1. SrCu2Zn9 [I41/amd]: r2SCAN N(E_F) 0.31 per eV per atom